Q: What does r2SCAN give for VHfZrNbO8 in I-4 (remark: doubtful)?
A: The hole mass (harmonic mean over directions) is 4.025 m_e.

Task: estimate the revPBE result for MgCd2PAs in P3m1 (remark: doubtful: the gap is so narrow that the bands may be inverted).
Answer: hole mass (harmonic mean over directions) 0.450 m_e

Task: estimate the LDA result for Li2CuAgGa4S8 in Amm2 (remark: doubtful).
Answer: hole mass (harmonic mean over directions) 0.626 m_e

Q: What does PBEsol+D3(BJ) give for Ga2Al2Sb3As in Fmm2 (remark: doubtful: the gap is so narrow that the bands may be inverted)?
A: The hole mass (harmonic mean over directions) is 0.078 m_e.

Q: What does r2SCAN+D3(BJ) give for a sheet of BiSbS3 in C2/m (2 layers)?
A: The hole mass (harmonic mean over directions) is 2.365 m_e.

Task: estimate the AM05 result for Li2TaNbO6 in R-3.
Answer: hole mass (harmonic mean over directions) 1.792 m_e

Task: estimate the PBE result for Ge4SnSiN8 in Pm.
Answer: hole mass (harmonic mean over directions) 1.667 m_e and energy of mixing from Ge2SiN4 and Ge2SnN4 in the Pm structure 32.58 meV/atom

Q: What does PBEsol+D3 give for Sn3SiS4Se4 in P1 (remark: doubtful)?
A: The hole mass (harmonic mean over directions) is 0.787 m_e.

Task: estimate the PBEsol result for V4Fe4BiAs3 in P-43m (remark: doubtful: the gap is so narrow that the bands may be inverted).
Answer: hole mass (harmonic mean over directions) 1.171 m_e

Task: estimate the PBEsol result for SnGe2SiO8 in P-1.
Answer: hole mass (harmonic mean over directions) 1.334 m_e, shear modulus (Hill average) 130.9 GPa, Young's modulus (Hill average) 330.6 GPa, highest zone-centre vibration of the computed cell 818.8 cm⁻¹ and energy of mixing from Ge3SiO8 and Sn3SiO8 in the C2/m structure 27.50 meV/atom

Q: What does revPBE+D3(BJ) give for Ag2Bi2TeSCl4 in Amm2?
A: The hole mass (harmonic mean over directions) is 1.021 m_e.

Task: estimate the r2SCAN result for SnSi11 in C2.
Answer: hole mass (harmonic mean over directions) 0.210 m_e

Q: What does revPBE give for Ba4Zr2SnPbO12 in I4/mmm (remark: doubtful)?
A: The hole mass (harmonic mean over directions) is 2.028 m_e.

Task: estimate the LDA result for BaSr2Ti3O9 in P-3m1 (remark: doubtful).
Answer: hole mass (harmonic mean over directions) 1.103 m_e

Task: estimate the rev-vdW-DF2 result for CsRbCd2Br6 in Fm-3m (remark: doubtful).
Answer: hole mass (harmonic mean over directions) 1.182 m_e

Q: What does PBEsol give for a freestanding sheet of CdGeCl6 (remark: doubtful)?
A: The hole mass (harmonic mean over directions) is 2.414 m_e.